Within r²SCAN, CrPd14Bi (space group P4/mmm) is found to have a sizes of spin moments (with spin-orbit coupling, Cr) of 3.42 μB and a net spin moment (with spin-orbit coupling) of 2.98 μB per formula unit.
Within r²SCAN, ScMnB₄ (space group P6/mmm, No. 191) is found to have a mean Bader charge (Sc) of 1.53 e, a mean Bader charge (Mn) of 1.01 e and a mean Bader charge (B) of -0.63 e.
Within r²SCAN, Rh₂CuZn₃ (space group P4/mmm, No. 123) is found to have a plasma frequency of 5.64 eV, a rms Fermi velocity of 7.84 ×10⁵ m/s, a resistivity times mean free path of 12.5 ×10⁻¹⁶ Ω m², a lowest plasma frequency of 4.92 eV, a highest plasma frequency of 5.96 eV and a resistivity times mean free path along best axis of 10.8 ×10⁻¹⁶ Ω m².
Within r2SCAN+U, SrBiFeO₄ (space group P2₁/m, No. 11) is found to have a hole mass (along b) of 5.7 m_e and a hole mass (along c) of 14 m_e.
Hf₂Mn₇ (space group C2/m, No. 12) was studied in r²SCAN, where its plasma frequency equals 1.65 eV, its rms Fermi velocity equals 1.33 ×10⁵ m/s, its resistivity times mean free path equals 27.3 ×10⁻¹⁶ Ω m², its lowest plasma frequency equals 1.29 eV, its highest plasma frequency equals 1.94 eV and its resistivity times mean free path along best axis equals 19.7 ×10⁻¹⁶ Ω m².
Ca₂YTe₃ (space group Immm, No. 71) was studied in r2SCAN+rVV10, where its plasma frequency equals 3.35 eV, its rms Fermi velocity equals 6.09 ×10⁵ m/s, its resistivity times mean free path equals 27.7 ×10⁻¹⁶ Ω m², its lowest plasma frequency equals 3.05 eV, its highest plasma frequency equals 3.50 eV and its resistivity times mean free path along best axis equals 24.9 ×10⁻¹⁶ Ω m².
Cr₂MnSi₆ (space group C222, No. 21) was studied in r²SCAN, where its density equals 5.21 g/cm³.
Within r2SCAN+rVV10, NbPdSe₅ (space group Cmcm, No. 63) is found to have a plasma frequency of 3.29 eV, a rms Fermi velocity of 6.80 ×10⁵ m/s, a resistivity times mean free path of 32.3 ×10⁻¹⁶ Ω m², a lowest plasma frequency of 0.58 eV, a highest plasma frequency of 4.52 eV and a resistivity times mean free path along best axis of 18.4 ×10⁻¹⁶ Ω m².
Within r²SCAN, Ac₂CuSnO₆ (space group C2/m, No. 12) is found to have a distance to the next valence band of its spin of 0.26 eV.
ZnGa8Al2 (space group C2/m) was studied in r²SCAN, where its interband ε2 (0.5 eV) equals 241, its interband ε2 (0.75 eV) equals 163, its interband ε2 (1 eV) equals 113, its interband ε2 (1.25 eV) equals 73, its interband ε2 (1.5 eV) equals 49 and its interband ε2 (2 eV) equals 25.
La₉ScSn₂ (space group P4/mmm, No. 123) was studied in r²SCAN, where its bulk modulus equals 35 GPa.
Within HSE, Na₃Tm₂ScTe₆ (space group C2/m, No. 12) (remark: 4f levels left out) is found to have a computed least direct gap of 2.43 eV, a computed band gap with spin-orbit coupling of 1.37 eV and a computed least direct gap with spin-orbit coupling of 2.13 eV.
Within r²SCAN, SrZn2(AsO4)2 (space group P21/c) is found to have a shear modulus of 20.8 GPa, a Young's modulus of 56.1 GPa, a Poisson ratio of 0.35, a density of 4.24 g/cm³, a hydrostatic bulk modulus of 61.8 GPa and a universal anisotropy index of 1.2.
Within r²SCAN, Hf₄ZnN₂ (space group Cmcm, No. 63) is found to have a nearest neighbours (Hf–N) of 2.24 Å and a nearest neighbours (Hf–Zn) of 2.65 Å.
Within r2SCAN+rVV10, C₉H₅AsS₂ (space group P2₁/c, No. 14) is found to have a mean electron mass of 2.60 electron masses.
Y₂Zn₅Ge (space group Cmcm, No. 63) was studied in r²SCAN, where its reflectance (450 nm) equals 51 %, its reflectance (550 nm) equals 51 %, its reflectance (633 nm) equals 55 % and its reflectance (650 nm) equals 56 %.
EuNp(PO₄)₂ (space group P1̄, No. 2) was studied in r²SCAN, where its nearest neighbours (P–O) equals 1.53 Å, its nearest neighbours (Np–O) equals 2.40 Å and its nearest neighbours (Eu–O) equals 2.45 Å.
Within r2SCAN+rVV10, Ba₁₁Cd₆Sb₁₂ (space group C2/m, No. 12) is found to have an elastic constant (C11) of 63.3 GPa, an elastic constant (C12) of 24.1 GPa, an elastic constant (C13) of 16.6 GPa, an elastic constant (C22) of 76.4 GPa, an elastic constant (C23) of 18.4 GPa and an elastic constant (C33) of 58.1 GPa.
Within r2SCAN+rVV10, paraelectric SbSI (space group Pnma) is found to have a computed least direct gap slope with log volume of 0.92 eV and a hydrostatic bulk modulus of 20.1 GPa.
Within r2SCAN+rVV10, PbHgPuBr₆ (space group P312, No. 149) is found to have a sizes of spin moments (with spin-orbit coupling, Hg) of 0.31 μB and a sizes of spin moments (with spin-orbit coupling, Pu) of 4.57 μB.
Within r²SCAN, Ca4V2O9 (space group P-3c1) (remark: elastically unstable) is found to have an elastic constant (C11) of 233 GPa, an elastic constant (C12) of 131 GPa, an elastic constant (C13) of 61.3 GPa, an elastic constant (C33) of 193 GPa, an elastic constant (C44) of 8.7 GPa and an elastic constant (C14) of 23.7 GPa.
Within r²SCAN, Hf₄ZnAl (space group C2/m, No. 12) is found to have a bulk modulus of 117 GPa.
Ca₃Pd₇Ga₂ (space group R3̄m, No. 166) was studied in r²SCAN, where its reflectance (450 nm) equals 54 %, its reflectance (550 nm) equals 60 %, its reflectance (633 nm) equals 61 % and its reflectance (650 nm) equals 62 %.
Within r²SCAN, Ba₄GaGe₃ (space group Pmm2, No. 25) is found to have a plasma frequency of 1.85 eV, a rms Fermi velocity of 3.68 ×10⁵ m/s, a resistivity times mean free path of 61.1 ×10⁻¹⁶ Ω m², a lowest plasma frequency of 0.49 eV, a highest plasma frequency of 2.54 eV and a resistivity times mean free path along best axis of 36.5 ×10⁻¹⁶ Ω m².